Calculated properties

| Compound | Symmetry | System | Method | Remark | Change in work of separation per B solute atom vs. the undoped crystal, without surface relaxation [eV] | σ<sub>max</sub> of the rigid traction–separation curve (estimated at the r²SCAN peak position) [GPa] | Relative change in peak traction compared with the pure crystal, estimated at the r2SCAN peak opening [%] |
|---|---|---|---|---|---|---|---|
| TiN | #225 | (100) cleavage with B occupying interstitial sites on the fracture plane, 2.79 B/nm² (1 per 4 in-plane primitive cells), charge-neutral cell, cleaved between planes 2.12 Å apart, Ti and N in the outermost layer of both faces | PBEsol on rescaled r²SCAN geometries | not checked against measurements; may be of another magnetic state | -1.44 | 30.4 | -9.5 |
| Cu | Fm-3m | cleavage through a sheet of interstitial B in the (100) plane, 3.92 B per nm² or 1 per 4 primitive cells of the plane, neutral cell, cut between atomic planes 1.79 Å apart | PBEsol on rescaled r²SCAN geometries | not checked against measurements | -0.60 | 24.1 | -3.5 |